First-principles data

Calculations on a carbon interstitial defect ($\mathrm{C_{i}}$) in stibnite Sb$_{2}$S$_{3}$ [#62] with r2SCAN+rVV10 with HSE06 band edges (remark: a lower state may be missing) yield a zero-phonon energy for hole capture at a centre of charge +3 of 0.94 eV, a Franck–Condon shift for hole capture at charge +3 of 0.42 eV, a mean phonon energy ħω for hole capture at q = +3 of 18 meV, a Huang–Rhys factor S (lower bound, hole capture, q = +3) of 22.7, a classical hole capture barrier (q = +3) of 0.17 eV and an emission FWHM at 300 K for hole capture in charge state +3 of 0.35 eV.

Calculations on indium-site vanadium in ordered In$_{0.25}$Al$_{0.75}$P [#215] (ordered alloy) with DD-RSH-CAM (remark: this method missed its lab check on levels) yield a zero-phonon energy for hole capture at a centre of charge -1 of 1.85 eV, a Franck–Condon shift for hole capture at charge -1 of 0.24 eV, a mean phonon energy ħω for hole capture at q = -1 of 41 meV, a Huang–Rhys factor S (lower bound, hole capture, q = -1) of 5.8, a classical hole capture barrier (q = -1) of 2.72 eV and a luminescence band maximum for radiative capture of a hole by the defect with charge -1 of 1.61 eV.

Calculations on boron-site lithium ($\mathrm{Li_{B}}$) in cubic BP with r2SCAN with HSE06 band edges yield a ZPL of the conduction-band-to-defect transition (initial charge state 0) of 1.18 eV, a reorganization energy for electron capture by the q = 0 defect of 0.11 eV, a ⟨ħω⟩ (e⁻ capture, initial q = 0) of 82 meV, a Huang–Rhys factor (lower bound) for electron capture in the 0 charge state of 1.3, a classical nonradiative multiphonon (NMP) barrier for electron capture in charge state 0 of 2.66 eV and an emission linewidth at 300 K for electron capture by the 0 charge state of 0.23 eV.

With r2SCAN+rVV10 with HSE06 band edges, we obtain for Al on Ge's site in Ge4SeS3 [P-1] (an ordered alloy, on the 2i site with 3 S neighbours at a mean 2.44 Å) (remark: a charge may not be stable; this method missed its lab check on levels) a zero-phonon energy for hole capture at a centre of charge -1 of 0.84 eV, a Franck–Condon shift for hole capture at charge -1 of 0.41 eV and a classical hole capture barrier (q = -1) of 0.11 eV.

Calculations on silicon-site cerium ($\mathrm{Ce_{Si}}$) in α-Si$_{3}$N$_{4}$ (6c site, 4-fold coordinated by nitrogen, average site–N distance 1.74 Å) with HSE (remark: not checked against measurements) yield a ZPL of the conduction-band-to-defect transition (initial charge state 0) of 3.22 eV, a reorganization energy for electron capture by the q = 0 defect of 1.13 eV, an emission peak energy for radiative electron capture in charge state 0 of 2.10 eV and an emission linewidth at 300 K for electron capture by the 0 charge state of 0.73 eV.

With HSE, we obtain for Co on Sc's site in cubic Sc2O3 [Ia-3] (on the 8a site with 6 O neighbours at a mean 2.12 Å) (remark: this method missed its lab check on levels) a ZPL of the conduction-band-to-defect transition (initial charge state 0) of 3.57 eV, a reorganization energy for electron capture by the q = 0 defect of 0.95 eV, a ⟨ħω⟩ (e⁻ capture, initial q = 0) of 70 meV, a Huang–Rhys factor (lower bound) for electron capture in the 0 charge state of 13.5, a classical nonradiative multiphonon (NMP) barrier for electron capture in charge state 0 of 1.80 eV and an emission peak energy for radiative electron capture in charge state 0 of 2.62 eV.

Calculations on interstitial Cu in rutile GeO2 [P42/mnm] with r2SCAN with HSE06 band edges (remark: a lower state may be missing) yield a zero-phonon energy for hole capture at a centre of charge +1 of 2.45 eV, a Franck–Condon shift for hole capture at charge +1 of 1.57 eV and a classical hole capture barrier (q = +1) of 0.12 eV.

Calculations on a tantalum interstitial defect ($\mathrm{Ta_{i}}$) in cubic La$_{2}$O$_{3}$ [#206] with r2SCAN with HSE06 band edges (remark: a lower state may be missing; an unsure finite-size correction; a charge may not be stable) yield a zero-phonon energy for hole capture at a centre of charge +4 of 3.11 eV, a Franck–Condon shift for hole capture at charge +4 of 1.03 eV, a mean phonon energy ħω for hole capture at q = +4 of 58 meV, a Huang–Rhys factor S (lower bound, hole capture, q = +4) of 17.9, a classical hole capture barrier (q = +4) of 1.05 eV and an emission FWHM at 300 K for hole capture in charge state +4 of 0.64 eV.

With DD-RSH-CAM, we obtain for carbon-site chromium ($\mathrm{Cr_{C}}$) in Si$_{2}$CN$_{4}$ [#41] (remark: this method missed its lab check on levels) a zero-phonon energy for hole capture at a centre of charge -1 of 3.94 eV, a Franck–Condon shift for hole capture at charge -1 of 0.73 eV, a mean phonon energy ħω for hole capture at q = -1 of 94 meV, a Huang–Rhys factor S (lower bound, hole capture, q = -1) of 7.8, a classical hole capture barrier (q = -1) of 3.52 eV and a luminescence band maximum for radiative capture of a hole by the defect with charge -1 of 3.21 eV.

Calculations on Re on Mg's site in MgZn7Se8 [F-43m] (an ordered alloy) with HSE yield a ZPL of the conduction-band-to-defect transition (initial charge state +2) of 1.91 eV, a reorganization energy for electron capture by the q = +2 defect of 0.24 eV, a ⟨ħω⟩ (e⁻ capture, initial q = +2) of 26 meV, a Huang–Rhys factor (lower bound) for electron capture in the +2 charge state of 9.3, a classical nonradiative multiphonon (NMP) barrier for electron capture in charge state +2 of 2.89 eV and an emission peak energy for radiative electron capture in charge state +2 of 1.67 eV.

Calculations on a palladium interstitial defect ($\mathrm{Pd_{i}}$) in ordered Mg$_{0.75}$Cd$_{0.25}$Te [#215] (ordered alloy) with HSE (remark: a lower state may be missing; this method missed its lab check on levels) yield a ZPL of the conduction-band-to-defect transition (initial charge state +1) of 2.28 eV, a reorganization energy for electron capture by the q = +1 defect of 0.28 eV, a ⟨ħω⟩ (e⁻ capture, initial q = +1) of 24 meV, a Huang–Rhys factor (lower bound) for electron capture in the +1 charge state of 11.5, a classical nonradiative multiphonon (NMP) barrier for electron capture in charge state +1 of 3.59 eV and an emission peak energy for radiative electron capture in charge state +1 of 2.00 eV.

With HSE, we obtain for Sn on Te's site in rhombohedral Bi2Te3 [R-3m] (on the 6c site with 3 Bi + 2 Te neighbours at a mean 3.36 Å) (remark: a charge may not be stable; this method missed its lab check on levels) a zero-phonon energy for hole capture at a centre of charge -1 of 0.49 eV.

With r2SCAN with HSE06 band edges, we obtain for a gold interstitial defect ($\mathrm{Au_{i}}$) in rhombohedral perovskite LaAlO$_{3}$ (remark: a lower state may be missing; a charge may not be stable) a ZPL of the conduction-band-to-defect transition (initial charge state +2) of 3.13 eV, a reorganization energy for electron capture by the q = +2 defect of 1.40 eV, a ⟨ħω⟩ (e⁻ capture, initial q = +2) of 69 meV, a Huang–Rhys factor (lower bound) for electron capture in the +2 charge state of 20.4, a classical nonradiative multiphonon (NMP) barrier for electron capture in charge state +2 of 0.53 eV and an emission linewidth at 300 K for electron capture by the +2 charge state of 0.78 eV.

With DD-RSH-CAM, we obtain for zinc-site arsenic ($\mathrm{As_{Zn}}$) in ordered Mg$_{0.25}$Zn$_{0.75}$Se [#215] (ordered alloy) a zero-phonon energy for hole capture at a centre of charge 0 of 2.14 eV, a Franck–Condon shift for hole capture at charge 0 of 1.02 eV, a mean phonon energy ħω for hole capture at q = 0 of 16 meV, a Huang–Rhys factor S (lower bound, hole capture, q = 0) of 62.7, a classical hole capture barrier (q = 0) of 0.31 eV and a luminescence band maximum for radiative capture of a hole by the defect with charge 0 of 1.13 eV.

With DD-RSH-CAM, we obtain for titanium-site iridium ($\mathrm{Ir_{Ti}}$) in tetragonal BaTiO$_{3}$ [#99] (remark: the perfect host is probably unstable at 0 K; a charge may not be stable) a ZPL of the conduction-band-to-defect transition (initial charge state 0) of 2.22 eV, a reorganization energy for electron capture by the q = 0 defect of 0.96 eV, a ⟨ħω⟩ (e⁻ capture, initial q = 0) of 81 meV, a Huang–Rhys factor (lower bound) for electron capture in the 0 charge state of 11.8, a classical nonradiative multiphonon (NMP) barrier for electron capture in charge state 0 of 0.41 eV and an emission peak energy for radiative electron capture in charge state 0 of 1.26 eV.

Calculations on cadmium-site carbon ($\mathrm{C_{Cd}}$) in zinc-blende CdTe with r2SCAN+rVV10 with HSE06 band edges yield a ZPL of the conduction-band-to-defect transition (initial charge state +1) of 1.01 eV, a reorganization energy for electron capture by the q = +1 defect of 0.29 eV, a ⟨ħω⟩ (e⁻ capture, initial q = +1) of 16 meV, a Huang–Rhys factor (lower bound) for electron capture in the +1 charge state of 18.5, a classical nonradiative multiphonon (NMP) barrier for electron capture in charge state +1 of 0.44 eV and an emission linewidth at 300 K for electron capture by the +1 charge state of 0.30 eV.

Calculations on selenium-site tin ($\mathrm{Sn_{Se}}$) in clausthalite (PbSe) with r2SCAN+rVV10 with HSE06 band edges (remark: a lower state may be missing; a charge may not be stable; this method missed its lab check on levels) yield a ZPL of the conduction-band-to-defect transition (initial charge state -1) of 0.41 eV.

Calculations on a ruthenium interstitial defect ($\mathrm{Ru_{i}}$) in cubic Dy$_{2}$O$_{3}$ with r2SCAN with HSE06 band edges (remark: a lower state may be missing) yield a zero-phonon energy for hole capture at a centre of charge +1 of 3.60 eV, a Franck–Condon shift for hole capture at charge +1 of 1.39 eV, a mean phonon energy ħω for hole capture at q = +1 of 49 meV, a Huang–Rhys factor S (lower bound, hole capture, q = +1) of 28.1, a classical hole capture barrier (q = +1) of 0.88 eV and an emission FWHM at 300 K for hole capture in charge state +1 of 0.72 eV.

Calculations on Fe on Al's site in InAl3As4 [P-43m] (an ordered alloy) with r2SCAN with HSE06 band edges (remark: this method missed its lab check on levels) yield a ZPL of the conduction-band-to-defect transition (initial charge state 0) of 1.09 eV, a reorganization energy for electron capture by the q = 0 defect of 0.14 eV, a ⟨ħω⟩ (e⁻ capture, initial q = 0) of 28 meV, a Huang–Rhys factor (lower bound) for electron capture in the 0 charge state of 5.1, a classical nonradiative multiphonon (NMP) barrier for electron capture in charge state 0 of 1.58 eV and an emission linewidth at 300 K for electron capture by the 0 charge state of 0.21 eV.

With HSE, we obtain for N on O's site in rhombohedral YOF [R-3m] (remark: not checked against measurements) a ZPL of the conduction-band-to-defect transition (initial charge state 0) of 4.14 eV, a reorganization energy for electron capture by the q = 0 defect of 1.40 eV, a ⟨ħω⟩ (e⁻ capture, initial q = 0) of 49 meV, a Huang–Rhys factor (lower bound) for electron capture in the 0 charge state of 28.6, a classical nonradiative multiphonon (NMP) barrier for electron capture in charge state 0 of 1.34 eV and an emission peak energy for radiative electron capture in charge state 0 of 2.74 eV.

With DD-RSH-CAM, we obtain for Rh on B's site in cubic BAs [F-43m] a ZPL of the conduction-band-to-defect transition (initial charge state +1) of 1.16 eV, a reorganization energy for electron capture by the q = +1 defect of 0.39 eV, a ⟨ħω⟩ (e⁻ capture, initial q = +1) of 31 meV, a Huang–Rhys factor (lower bound) for electron capture in the +1 charge state of 12.6, a classical nonradiative multiphonon (NMP) barrier for electron capture in charge state +1 of 0.37 eV and an emission peak energy for radiative electron capture in charge state +1 of 0.77 eV.

Calculations on a substitutional ruthenium impurity at the cerium site in ceria (cerium(IV) oxide) [Fm-3m] with DD-RSH-CAM yield a ZPL of the conduction-band-to-defect transition (initial charge state +2) of 2.93 eV, a reorganization energy for electron capture by the q = +2 defect of 1.60 eV, a ⟨ħω⟩ (e⁻ capture, initial q = +2) of 69 meV, a classical nonradiative multiphonon (NMP) barrier for electron capture in charge state +2 of 0.27 eV, an emission peak energy for radiative electron capture in charge state +2 of 1.32 eV and an emission linewidth at 300 K for electron capture by the +2 charge state of 0.84 eV.

With r2SCAN+rVV10 with HSE06 band edges, we obtain for germanium-site cobalt ($\mathrm{Co_{Ge}}$) in cristobalite-like GeSe$_{2}$ [#122] (remark: this method missed its lab check on levels) a zero-phonon energy for hole capture at a centre of charge -2 of 1.51 eV, a Franck–Condon shift for hole capture at charge -2 of 0.19 eV, a mean phonon energy ħω for hole capture at q = -2 of 28 meV, a Huang–Rhys factor S (lower bound, hole capture, q = -2) of 7.0, a classical hole capture barrier (q = -2) of 2.22 eV and an emission FWHM at 300 K for hole capture in charge state -2 of 0.25 eV.

Calculations on an iron interstitial defect ($\mathrm{Fe_{i}}$) in ordered AlSb$_{0.125}$As$_{0.875}$ [#216] (ordered alloy) with r2SCAN with HSE06 band edges (remark: a lower state may be missing) yield a zero-phonon energy for hole capture at a centre of charge 0 of 1.24 eV, a Franck–Condon shift for hole capture at charge 0 of 0.19 eV, a mean phonon energy ħω for hole capture at q = 0 of 39 meV, a Huang–Rhys factor S (lower bound, hole capture, q = 0) of 4.9, a classical hole capture barrier (q = 0) of 1.46 eV and an emission FWHM at 300 K for hole capture in charge state 0 of 0.25 eV.

With HSE, we obtain for zinc-site iron ($\mathrm{Fe_{Zn}}$) in ordered ZnSe$_{0.25}$S$_{0.75}$ [#215] (ordered alloy) (remark: this method missed its lab check on levels) a ZPL of the conduction-band-to-defect transition (initial charge state +1) of 2.48 eV, a reorganization energy for electron capture by the q = +1 defect of 0.32 eV, a ⟨ħω⟩ (e⁻ capture, initial q = +1) of 35 meV, a Huang–Rhys factor (lower bound) for electron capture in the +1 charge state of 9.2, a classical nonradiative multiphonon (NMP) barrier for electron capture in charge state +1 of 3.60 eV and an emission peak energy for radiative electron capture in charge state +1 of 2.15 eV.

Calculations on magnesium-site nickel ($\mathrm{Ni_{Mg}}$) in ordered Mg$_{0.5}$Zn$_{0.5}$Se [#115] (ordered alloy) with r2SCAN+rVV10 with HSE06 band edges (remark: this method missed its lab check on levels) yield a zero-phonon energy for hole capture at a centre of charge -1 of 2.28 eV, a Franck–Condon shift for hole capture at charge -1 of 0.23 eV, a mean phonon energy ħω for hole capture at q = -1 of 25 meV, a Huang–Rhys factor S (lower bound, hole capture, q = -1) of 9.3, a classical hole capture barrier (q = -1) of 4.47 eV and an emission FWHM at 300 K for hole capture in charge state -1 of 0.27 eV.

Calculations on magnesium-site sodium ($\mathrm{Na_{Mg}}$) in ordered Mg$_{0.5}$Zn$_{0.5}$O [#26] (ordered alloy) with r2SCAN with HSE06 band edges + a polaron self-interaction correction (remark: this method missed its lab check on levels) yield a ZPL of the conduction-band-to-defect transition (initial charge state 0) of 2.69 eV, a reorganization energy for electron capture by the q = 0 defect of 0.70 eV, a ⟨ħω⟩ (e⁻ capture, initial q = 0) of 56 meV, a Huang–Rhys factor (lower bound) for electron capture in the 0 charge state of 12.5, a classical nonradiative multiphonon (NMP) barrier for electron capture in charge state 0 of 1.41 eV and an emission linewidth at 300 K for electron capture by the 0 charge state of 0.52 eV.

Calculations on gallium-site tantalum ($\mathrm{Ta_{Ga}}$) in ordered Ga$_{0.5}$Al$_{0.5}$Sb [#115] (ordered alloy) with HSE yield a ZPL of the conduction-band-to-defect transition (initial charge state +1) of 0.89 eV, a reorganization energy for electron capture by the q = +1 defect of 0.08 eV, an emission peak energy for radiative electron capture in charge state +1 of 0.81 eV and an emission linewidth at 300 K for electron capture by the +1 charge state of 0.15 eV.

With HSE, we obtain for gallium-site boron ($\mathrm{B_{Ga}}$) in ordered Ga$_{0.125}$Al$_{0.875}$N [#8] (ordered alloy) a ZPL of the conduction-band-to-defect transition (initial charge state +1) of 4.74 eV, a reorganization energy for electron capture by the q = +1 defect of 1.42 eV, a ⟨ħω⟩ (e⁻ capture, initial q = +1) of 60 meV, a Huang–Rhys factor (lower bound) for electron capture in the +1 charge state of 23.8, a classical nonradiative multiphonon (NMP) barrier for electron capture in charge state +1 of 1.95 eV and an emission peak energy for radiative electron capture in charge state +1 of 3.32 eV.

Calculations on yttrium-site cadmium ($\mathrm{Cd_{Y}}$) in Y$_{3}$Al$_{5}$O$_{12}$ garnet with DD-RSH-CAM (remark: this method missed its lab check on levels) yield a ZPL of the conduction-band-to-defect transition (initial charge state 0) of 5.88 eV, a reorganization energy for electron capture by the q = 0 defect of 1.51 eV, a ⟨ħω⟩ (e⁻ capture, initial q = 0) of 65 meV, a Huang–Rhys factor (lower bound) for electron capture in the 0 charge state of 23.2, a classical nonradiative multiphonon (NMP) barrier for electron capture in charge state 0 of 3.15 eV and an emission peak energy for radiative electron capture in charge state 0 of 4.37 eV.

With HSE, we obtain for gallium-site bismuth ($\mathrm{Bi_{Ga}}$) in zinc-blende GaP [#216] a ZPL of the conduction-band-to-defect transition (initial charge state +1) of 1.23 eV, a reorganization energy for electron capture by the q = +1 defect of 0.23 eV, a ⟨ħω⟩ (e⁻ capture, initial q = +1) of 35 meV, a classical nonradiative multiphonon (NMP) barrier for electron capture in charge state +1 of 1.06 eV, an emission peak energy for radiative electron capture in charge state +1 of 0.99 eV and an emission linewidth at 300 K for electron capture by the +1 charge state of 0.28 eV.

With DD-RSH-CAM, we obtain for sulfur-site bromine ($\mathrm{Br_{S}}$) in rhombohedral MoS$_{2}$ (Wyckoff 3a site, 3-fold coordinated by Mo, mean neighbour distance 2.40 Å) (remark: this method missed its lab check on levels) a zero-phonon energy for hole capture at a centre of charge 0 of 0.85 eV, a Franck–Condon shift for hole capture at charge 0 of 0.13 eV, a mean phonon energy ħω for hole capture at q = 0 of 29 meV, a Huang–Rhys factor S (lower bound, hole capture, q = 0) of 4.5, a classical hole capture barrier (q = 0) of 0.99 eV and a luminescence band maximum for radiative capture of a hole by the defect with charge 0 of 0.72 eV.